| crystal | space group | functional | reflectance (450 nm) [%] | reflectance (550 nm) [%] | reflectance (633 nm) [%] | reflectance (650 nm) [%] |
|---|---|---|---|---|---|---|
| Y2Cu3Au | Fmmm | r2SCAN | 41 | 71 | 77 | 77 |